The B(Al)–Zr(Al) center in wurtzite AlN (P63mc) (charge -1, Cs symmetry, local vibrational mode: the 2nd highest of 2) was studied in r2SCAN meta-GGA (remark: may lie within the host's longitudinal optical band), where its isotope shift of the harmonic wavenumber (¹⁰B in place of ¹¹B at the defect's B) equals 25.7 cm-1.
Within r2SCAN meta-GGA, the B(Ga)–Be(Ga) center in wurtzite GaN (charge 0, Cs symmetry, local vibrational mode: the 9th highest of 11, in a phonon gap) (remark: its lab check passed, but had no case like this) is found to have an isotope shift of the harmonic wavenumber (¹⁰B in place of ¹¹B at the defect's B) of 2.9 cm-1.
Within r2SCAN meta-GGA, the O(P)–P(In) center in zinc-blende InP (F-43m) (charge +3, C3v symmetry, local vibrational mode: the 5th highest of 5 found about its light atoms, 2-fold degenerate, in a phonon gap) (remark: its lab check passed, but had no case like this) is found to have an isotope shift of the harmonic wavenumber (¹⁸O in place of ¹⁶O at the defect's O) of -2.7 cm-1.
The Al(Ge)–Li(i) center in diamond-cubic Ge (at the measured lattice, charge 0, C3v symmetry, local vibrational mode: the highest of 4, shared by the defect's Al and Li) was studied in r2SCAN meta-GGA, where its isotope shift of the harmonic wavenumber (⁶Li in place of ⁷Li at the defect's Li) equals 10.3 cm-1.
Within r2SCAN meta-GGA, the Si(Hf)–O(i) center in polar orthorhombic HfO2 (Pca21) (charge +2, at a 3-fold site of O, C1 symmetry, local vibrational mode: the highest of 4, an asymmetric O-O-Si stretch) (remark: its lab check passed, but had no case like this) is found to have an isotope shift of the harmonic wavenumber (³⁰Si in place of ²⁸Si at the defect's Si) of -2.3 cm-1, an isotope shift of the harmonic wavenumber (¹⁸O in place of ¹⁶O at both of the defect's O) of -29.3 cm-1 and an isotope shift of the harmonic wavenumber (¹⁸O in place of ¹⁶O at an O 1.46 Å from the defect's O) of -15.8 cm-1.
Ge on La's site next to interstitial O in hexagonal La2O3 (P-3m1) (charge -1, C1 but nearly Cs symmetry, local vibrational mode: the 5th highest of 5, mostly of atoms other than the defect's O) was studied in r2SCAN meta-GGA (remark: its lab check passed, but had no case like this; the structure may be metastable in r2SCAN; the structure changed as it relaxed; may lie within the host's longitudinal optical band), where its isotope shift of the harmonic wavenumber (¹⁸O in place of ¹⁶O at the defect's O) equals -1.1 cm-1.
The C(O)–Ge(Zr) center in monoclinic ZrO2 (P21/c) (charge +4, at a 3-fold site of O, C1 symmetry, local vibrational mode: the 3rd highest of 3) was studied in r2SCAN meta-GGA (remark: its lab check passed, but had no case like this), where its isotope shift of the harmonic wavenumber (¹³C in place of ¹²C at the defect's C) equals -7.8 cm-1.
The N(As)–V(As) center in ZB GaAs (charge +3, Cs symmetry, local vibrational mode: the 3rd highest of 3) was studied in r2SCAN meta-GGA, where its isotope shift of the harmonic wavenumber (¹⁵N in place of ¹⁴N at the defect's N) equals -12.8 cm-1.
Within r2SCAN meta-GGA, Si on Ge's site in α-quartz GeO2 (P3121) (charge 0, C2 symmetry, local vibrational mode: the 5th highest of 10, in a phonon gap) (remark: its lab check passed, but had no case like this) is found to have an isotope shift of the harmonic wavenumber (³⁰Si in place of ²⁸Si at the defect's Si) of -7.7 cm-1.
C on S's site next to C on S's site in 2H-WS2 (P63/mmc) (2H polytype, at the measured lattice, charge -1, D3h symmetry, local vibrational mode: the 5th highest of 5, mostly of atoms other than the defect's C and C, in a phonon gap) was studied in r2SCAN meta-GGA (remark: its lab check passed, but had no case like this), where its isotope shift of the harmonic wavenumber (¹³C in place of ¹²C at both of the defect's C) equals -0.3 cm-1.
Within r2SCAN meta-GGA, the Li(Zn)–Si(Zn) center in wurtzite ZnO (P63mc) (charge +1, Cs symmetry, local vibrational mode: the 6th highest of 8 found about its light atoms, in a phonon gap) (remark: its lab check passed, but had no case like this; further local modes may be missing) is found to have an isotope shift of the harmonic wavenumber (¹⁸O in place of ¹⁶O at an O 1.95 Å from the defect's Li) of -6.6 cm-1.
Within r2SCAN meta-GGA, the Li(Zn)–Li(Zn) center in zinc-blende ZnSe (charge 0, Cs symmetry, local vibrational mode: the 2nd highest of 4) is found to have an isotope shift of the harmonic wavenumber (⁶Li in place of ⁷Li at both of the defect's Li) of 32.2 cm-1.
The Be(Al)–H(i) center in zinc-blende AlAs (F-43m) (charge 0, C3v symmetry, local vibrational mode: the highest of 5, mainly a stretch of As-H) was studied in r2SCAN meta-GGA, where its isotope shift of the harmonic wavenumber (D in place of the defect's H) equals -610.1 cm-1 and its harmonic H/D wavenumber ratio (D in place of the defect's H) equals 1.406.
The B(Mg)–Ti(Mg) center in rock-salt MgO (charge -1, Cs symmetry, local vibrational mode: the only one, mainly a stretch of O-B) was studied in r2SCAN meta-GGA (remark: its lab check passed, but had no case like this), where its isotope shift of the harmonic wavenumber (¹⁰B in place of ¹¹B at the defect's B) equals 27.0 cm-1 and its isotope shift of the harmonic wavenumber (¹⁸O in place of ¹⁶O at an O 1.37 Å from the defect's B) equals -26.7 cm-1.
Within r2SCAN meta-GGA, the Ge(Y)–Si(Y) center in bixbyite Y2O3 (charge +2, C1 symmetry, local vibrational mode: the 2nd highest of 4 found about its light atoms) (remark: its lab check passed, but had no case like this) is found to have an isotope shift of the harmonic wavenumber (³⁰Si in place of ²⁸Si at the defect's Si) of -10.7 cm-1.
The Li(Ga)–S(O) center in β-Ga2O3 (C2/m) (charge +2, at a 6-fold site of Ga and a 4-fold site of O, C1 but nearly Cs symmetry, local vibrational mode: the highest of 2) was studied in r2SCAN meta-GGA (remark: its lab check passed, but had no case like this), where its isotope shift of the harmonic wavenumber (³⁴S in place of ³²S at the defect's S) equals -6.4 cm-1.
Within r2SCAN meta-GGA, N on O's site next to Zn on Sn's site in rutile SnO2 (P42/mnm) (charge +3, C1 symmetry, local vibrational mode: the 3rd highest of 3) (remark: its lab check passed, but had no case like this; may lie within the host's longitudinal optical band) is found to have an isotope shift of the harmonic wavenumber (¹⁵N in place of ¹⁴N at the defect's N) of -4.3 cm-1.
The B(C)–F(i) center in 4H-SiC (P63mc) (4H polytype, charge +2, Cs symmetry, local vibrational mode: the highest of 2, mainly a stretch of F-B) was studied in r2SCAN meta-GGA, where its isotope shift of the harmonic wavenumber (¹⁰B in place of ¹¹B at the defect's B) equals 33.9 cm-1.
The O(Sb) defect in zinc-blende GaSb (F-43m) (charge +1, C3v symmetry, local vibrational mode: the 3rd highest of 3, in a phonon gap) was studied in r2SCAN meta-GGA (remark: its lab check passed, but had no case like this), where its isotope shift of the harmonic wavenumber (¹⁸O in place of ¹⁶O at the defect's O) equals -1.5 cm-1.
The H(i) defect in sphalerite (ZnS) (charge +1, C3v symmetry, local vibrational mode: the 4th highest of 4 found about its light atoms, mostly of atoms other than the defect's H, in a phonon gap) was studied in r2SCAN meta-GGA (remark: its lab check passed, but had no case like this), where its isotope shift of the harmonic wavenumber (³⁴S in place of ³²S at an S 1.34 Å from the defect's H) equals -1.9 cm-1.
C on O's site next to Sc on Hf's site in HfZrO4 (Pc) (polar orthorhombic phase, Hf and Zr in alternate (001) planes, charge +1, at a 3-fold site of O, C1 symmetry, local vibrational mode: the only one, mainly a stretch of O-C) was studied in r2SCAN meta-GGA (remark: its lab check passed, but had no case like this; the structure may be metastable in r2SCAN; the ground state's spin is unsure), where its isotope shift of the harmonic wavenumber (¹³C in place of ¹²C at the defect's C) equals -22.7 cm-1 and its isotope shift of the harmonic wavenumber (¹⁸O in place of ¹⁶O at an O 1.43 Å from the defect's C) equals -18.5 cm-1.